Calculated properties

LiTlGe2Cl6 (space group C2/c) by r2SCAN+rVV10 => average volume of lithium atoms by Bader partitioning 4.2 Å3, average volume of thallium atoms by Bader partitioning 31.6 Å3, average volume of germanium atoms by Bader partitioning 21.2 Å3, average volume of chlorine atoms by Bader partitioning 32.2 Å3
Ag<sub>8</sub>GeTe<sub>6</sub> (space group P1, no. 1) by r2SCAN+rVV10 => average volume of silver atoms by Bader partitioning 21.3 Å3, average volume of germanium atoms by Bader partitioning 18.8 Å3, average volume of tellurium atoms by Bader partitioning 33.5 Å3
AgAu<sub>2</sub>Zn<sub>3</sub> (space group Cmmm, no. 65) by r2SCAN => average volume of silver atoms by Bader partitioning 17.3 Å3, average volume of gold atoms by Bader partitioning 20.3 Å3, average volume of zinc atoms by Bader partitioning 11.9 Å3
Pd<sub>4</sub>Pt<sub>4</sub>Sn (space group I4/mmm, no. 139) by r2SCAN => average volume of palladium atoms by Bader partitioning 14.7 Å3, average volume of platinum atoms by Bader partitioning 16.7 Å3, average volume of tin atoms by Bader partitioning 14.0 Å3
C<sub>22</sub>H<sub>30</sub>FeO<sub>4</sub> (space group P-1, no. 2) by r2SCAN+rVV10 => average volume of iron atoms by Bader partitioning 10.3 Å3, average volume of hydrogen atoms by Bader partitioning 6.6 Å3, average volume of carbon atoms by Bader partitioning 8.9 Å3, average volume of oxygen atoms by Bader partitioning 15.9 Å3
CsCl-type RuSi (space group Pm-3m, no. 221) by r2SCAN => average volume of ruthenium atoms by Bader partitioning 15.1 Å3, average volume of silicon atoms by Bader partitioning 9.6 Å3
F<sub>5</sub>Mo (space group C2/m, no. 12) by r2SCAN+U+rVV10 => average volume of molybdenum atoms by Bader partitioning 9.1 Å3, average volume of fluorine atoms by Bader partitioning 14.2 Å3
GaO<sub>4</sub>Sb (space group I4<sub>1</sub>md, no. 109) by r2SCAN => average volume of gallium atoms by Bader partitioning 7.0 Å3, average volume of antimony atoms by Bader partitioning 8.9 Å3, average volume of oxygen atoms by Bader partitioning 12.2 Å3
CaFe<sub>4</sub>Ga<sub>8</sub> (space group I4/mmm, no. 139) by r2SCAN => average volume of calcium atoms by Bader partitioning 12.8 Å3, average volume of iron atoms by Bader partitioning 13.2 Å3, average volume of gallium atoms by Bader partitioning 16.2 Å3
YPt2Ga (space group P63/mmc) by r2SCAN => average volume of yttrium atoms by Bader partitioning 14.2 Å3, average volume of platinum atoms by Bader partitioning 23.1 Å3, average volume of gallium atoms by Bader partitioning 14.2 Å3
Ba3Mg2Bi4 (space group C2/m) by r2SCAN+rVV10 => average volume of barium atoms by Bader partitioning 30.5 Å3, average volume of magnesium atoms by Bader partitioning 9.0 Å3, average volume of bismuth atoms by Bader partitioning 55.6 Å3
AlCa<sub>2</sub>Ni<sub>6</sub>Si (space group R-3, no. 148) by r2SCAN => average volume of calcium atoms by Bader partitioning 14.2 Å3, average volume of nickel atoms by Bader partitioning 17.0 Å3, average volume of aluminum atoms by Bader partitioning 10.6 Å3, average volume of silicon atoms by Bader partitioning 15.6 Å3